Simulation summary

* triclinic In₂CrMnO₆ (space group P1), S atom occupying an O lattice site (S_O) (site 4 of 6), substituted fraction x = 1/18: LDA total spin magnetic moment of the cell 21 Bohr magnetons, maximum local spin moment 3.946 Bohr magnetons